Q: What does r2SCAN+rVV10 give for the reaction N-AlMe2* + NH3 + NH3 → N-AlMe(NH2)* + CH4 + NH3 (co-reactant's ligand exchange; following N-H* + AlMe3 → N-AlMe2* + CH4; the grafted Al is bonded to one N and one NH2 of the surface) on AlN(10$\bar{1}$0) with NH$_{2}$ on every surface Al and H on every surface N, one per atom (0.93 nm² cell)?
A: The Bader partial charge of the reacting aluminum atom at the transition state is 2.49 e and the Bader partial charge of the reacting carbon atom at the transition state is -0.56 e.

Q: What does r2SCAN+rVV10 give for a t-Hf$_{0.5}$Zr$_{0.5}$O$_{2}$ (112) slab in vacuum (P42/nmc, 8 cation layers) (indexed on a 3.6 × 3.6 × 5.2 Å cell, Hf and Zr in alternate planes, with 2 H2O taken up on each face per 37 Å² cell) (remark: not checked against measurements; it may have no barrier to the lower form; sensitive to the arrangement of H; only metastable; the k-mesh can miss a band edge)?
A: The ionization energy averaged over both surfaces is 6.80 eV, the mean electron affinity of the two faces is 2.36 eV and the calculated energy band gap (counting any surface states) is 4.4 eV.

Q: What does HSE06 (partly with r2SCAN force constants) + T-matrix and Boltzmann transport give for a substitutional Sb impurity at the B site in BN (No. 216) (neutral, 1e20 defects/cm³) (remark: the same calculation in r2SCAN missed its lab check; from a small supercell, whose images affect the defect strongly)?
A: The average phonon-defect scattering rate at 3 THz is 3.8 ns⁻¹, the average phonon-defect scattering rate at 4 THz is 24 ns⁻¹, the average phonon-defect scattering rate at 6 THz is 830 ns⁻¹, the average phonon-defect scattering rate at 8 THz is 170 ns⁻¹, the average phonon-defect scattering rate at 12 THz is 240 ns⁻¹ and the average phonon-defect scattering rate at 16 THz is 180 ns⁻¹.

Task: estimate the r²SCAN result for t-phase Hf$_{0.5}$Zr$_{0.5}$O$_{2}$ (P42/nmc) with 18.8% Lu (cation-site basis) and 4.69% compensating O vacancies (O-site basis) (stress-free, one quasi-random Hf13Zr13Lu6O61 cell) (remark: not checked against measurements; the tetragonal cell is distorted, and is tetragonal only on average; nearer to cubic than to tetragonal).
Answer: ε$_{∞}$ (mean) 4.71

Q: What does PBEsol on r2SCAN+rVV10 geometries give for a rutile TiO$_{2}$ supercell (8 formula units) with 1 Si substituting for Ti (stress-free, space group C2/m, the ideal rutile cell's axes a ≤ b) (remark: this method missed its lab check)?
A: The high-frequency dielectric constant along a is 6.72, the b-axis optical permittivity is 6.72 and the c-axis electronic dielectric constant is 8.04.

Q: What does HSE give for an interstitial H2 molecule in amorphous In-Zn oxide (In:Zn = 5:1) (remark: a learned potential made the glass; not checked against measurements)?
A: The σ of the lowest single-step E$_{a}$ over void-adjacent sites (H$_{2}$ → M–H + O–H, q = 0) is 0.25 eV and the standard deviation σ over sites neighbouring voids of the smallest energy barrier for H$_{2}$ to reach another site in one jump in the 0 charge state is 0.48 eV.

Q: What does optB88-vdW//r2SCAN+rVV10 give for the reaction O-H* + HfCl4 → O-HfCl3* + HCl at a full inhibitor layer of acetylacetone (enol) (bound by Hacac + OH* → C5H7O2* + H2O; 3.0 per nm²) on hydroxylated monoclinic ZrO2(-111), with 4.5 bridging OH per nm² (1.33 nm² cell) (remark: not checked against measurements; from a constrained structure, not a true saddle)?
A: The ΔE‡ relative to the separated reactants is 0.26 eV, the activation energy E$_{a}$ referenced to the adsorbed state is 0.76 eV and the change in transition-state energy due to the inhibitor (inhibited − uninhibited, most favorable site on each) is 2.37 eV.

Task: estimate the r2SCAN+rVV10 result for In-doped, O-deficient anatase TiO$_{2}$ (2 In_Ti + 1 V_O in 12 f.u.) (lowest arrangement found, stress-free, space group P1) (remark: not checked against measurements).
Answer: mean Ti–X distance (X = bonded atom) 1.922 Å, d$_{min}$ of Ti bonds 1.774 Å, effective number of neighbours coordinating titanium 5.4, largest Ti displacement magnitude u$_{max}$ from ideal positions 0.35 Å, mean In–X distance (X = bonded atom) 2.131 Å and d$_{min}$ of In bonds 2.040 Å

Task: estimate the r2SCAN+rVV10 result for trimethylgallium adsorbed on a-SiO$_{2}$ with a surface OH coverage of 4.1 per nm² (1.45 nm² cell) (remark: not checked against measurements; one patch of a glass that a learned potential made; the slab has a lower form).
Answer: molecular adsorption energy (negative if bound) -0.80 eV

Task: estimate the rev-vdW-DF2 result for the reaction RuCl(CO)2* → Ru(CO)2* + Cl* on Ru(0001).
Answer: ruthenium-chlorine distance in the activated complex (bond being broken) 3.19 Å, imaginary frequency of the transition state (magnitude, rigid slab) 67 1/cm, net QTAIM charge on the adsorbate in the transition state -0.84 e and ZPE(TS) − ZPE(reactant state) -0.01 eV

Q: What does LDA on r2SCAN+rVV10 geometries give for an MFM capacitor at V = 0 (film: Pca21 Hf$_{0.5}$Zr$_{0.5}$O$_{2}$ (001), both electrodes: RuO$_{2}$ (100) with O termination) (8 cation planes thick, ordered alloy, rutile RuO2 strained to fit the film, abrupt single-domain model, polarization counted from cubic fluorite, polarized from bottom to top, with one O vacancy in the outermost layer at the bottom interface, one per 79 Å², neutral cell) (remark: not checked against measurements; an energy is sensitive to spin; the film became distorted at an interface)?
A: The defect formation energy of the vacancy (chemical potential from O$_{2}$ at 0 K, no correction applied) is 2.36 eV.

Q: What does CCSD(T)//ωB97X-D3(BJ) give for the gas-phase dissociative electron attachment e⁻ + TiCp(OH) → TiCp⁻ + OH (remark: not checked against measurements; a ground state's spin is unsure)?
A: The thermodynamic energy threshold E$_{thr}$ at 0 K is 5.03 eV.

Task: estimate the HSE06 on r2SCAN geometries result for an O atom (bonded to 2 In, 1 Ga and 1 Zn; 2.76 Å from the defect) at interstitial H (charge -1; as H on metal; nearest metals In at 1.7 Å, Ga at 2.6 Å, Zn at 2.7 Å, Ga at 2.8 Å and Zn at 3.1 Å) in In-Ga-Zn oxide (amorphous, 2:1:3 metal atomic ratio) (remark: such values missed their lab check; a learned potential made the glass; usually not the lowest form at this charge; includes a lasting rearrangement of the glass).
Answer: ¹⁷O NMR quadrupolar coupling parameter C_Q 1.68 MHz

Q: What does HSE give for W at an interstitial site in 4H-CSi (4H polytype, charge +1, spin 1/2, about C3v symmetry, nucleus: C with 4 Si at 1.88 to 2.00 Å and 1 W at 2.31 Å, 2.31 Å from the atom with the most spin, mean of 3 alike)?
A: The smallest-magnitude principal value of the ¹³C hyperfine tensor is -4.84 MHz, the principal ¹³C hyperfine coupling constant of intermediate magnitude is -5.57 MHz, the largest-magnitude principal component of the carbon-13 HFC tensor is -5.96 MHz and the core spin-polarisation contribution to the ¹³C Fermi contact term is 0.64 MHz.

Task: estimate the r2SCAN+rVV10 result for hexagonal wurtzite Al$_{0.83}$Sc$_{0.17}$N with compensating cation and N vacancies at sublattice site fractions of 4.17% and 4.17% respectively (stress-free, one quasi-random Al38Sc8N46 cell, uniform polarization reversal through the layered hexagonal structure) (remark: this method missed its lab check; real films switch at far lower fields).
Answer: intrinsic switching field from the maximum slope of the energy path, forward 15.1 MV/cm and E$_{c}$,int from the path's maximum slope, backward direction 16.2 MV/cm

Q: What does r²SCAN give for a substitutional Al impurity at the Mo site in MoP (molybdenum phosphide) (No. 187) (remark: not checked against measurements)?
A: The Al impurity formation energy, referenced to bulk Al and bulk Mo is 2.33 eV.

Q: What does RPBE//rev-vdW-DF2 give for the reaction Ta(N(CH3)2)2(NH)* → Ta(N(CH3)2)(NH)* + N(CH3)2* on N-terminated ε-TaN(10-11)?
A: The activation energy from the adsorbed reactant is 1.11 eV.

Q: What does HISS give for substitutional N on the O site in amorphous In-Ga-O (In:Ga = 2:1) (mean over sites) (remark: a learned potential made the glass; not checked against measurements, and a related check on crystals missed)?
A: The (+/-) transition level below the conduction band is 0.96 eV and the (+/-) transition level above the valence band is 2.45 eV.

Task: estimate the r²SCAN result for a Zn atom (neighbours O at 1.95, 1.98, 1.98 and 1.99 Å; H at 1.94 Å; nearest metal Ga at 2.95 Å; 1.94 Å from the defect) at interstitial H (charge 0; as H on metal; nearest metals Zn at 1.8 Å, Zn at 1.9 Å, Ga at 2.5 Å, Zn at 2.8 Å and Ga at 3.2 Å) in amorphous InGaZnO$_{4}$ cooled from the melt at 3 K/ps (remark: a learned potential made the glass; the structure isn't a minimum in HSE06; the isotropic part lacks core polarization; this form is never the stable one in HSE06).
Answer: isotropic ⁶⁷Zn hyperfine coupling constant -26.8 MHz, zinc-67 principal hyperfine parameter A of smallest magnitude -13.3 MHz, principal value of A(⁶⁷Zn) with the second-largest magnitude -29.7 MHz and ⁶⁷Zn hyperfine tensor eigenvalue of greatest magnitude -37.5 MHz

Task: estimate the DD-RSH-CAM result for interstitial Ti in rutile SnO2 (P42/mnm) (remark: a lower state may be missing; less sure for a partly filled d or f shell; the host's gap may be too wide; this method missed its lab check).
Answer: (4+/3+) transition level above the valence band 2.69 eV and (4+/3+) transition level below the conduction band 1.45 eV

Task: estimate the r2SCAN with HSE06 band edges result for Mg at an interstitial site in ferroelectric LiO$_{3}$Ta (No. 161) (with the pure elements as reservoirs) (remark: a lower state may be missing; the guest may have taken a host atom's site; not checked against measurements).
Answer: defect formation enthalpy with the Fermi energy at midgap -3.85 eV and lowest-formation-energy charge state at midgap 2 e

Task: estimate the r2SCAN with HSE06 band edges result for a substitutional C impurity at the O site in cuprite Cu$_{2}$O.
Answer: highest thermodynamically stable charge state 2 e

Task: estimate the DD-RSH-CAM result for a substitutional C impurity at the Te site in 2H-MoTe$_{2}$ (No. 194).
Answer: d$_{min}$(C–Mo), q = -1 1.99 Å and off-centre displacement of the C atom at charge -1 0.99 Å

Task: estimate the HSE06-D3(BJ)//r2SCAN+rVV10 with a CCSD(T) cluster correction result for the etch step (*Si)SiF3 + HF(g) → *SiH + SiF4(g) (HF breaking the last Si-Si back bond; once the site has reacted with 2 HF) on Si0.5Ge0.5(100)-(2×1), with one H on each dimer atom (at the Si that starts bonded to F at 1.58, F at 1.59, F at 1.59 and Si at 2.33 Å, whose 2.33 Å bond breaks, 1.22 nm² cell) (remark: not checked against measurements; may include the relief of strain in an etched pit; one random arrangement of the alloy).
Answer: reaction energy from separated reactants to separated products -1.50 eV, relative energy of the adsorbed product state (separated reactants = 0) -1.80 eV and desorption energy E$_{des}$ of the volatile product 0.30 eV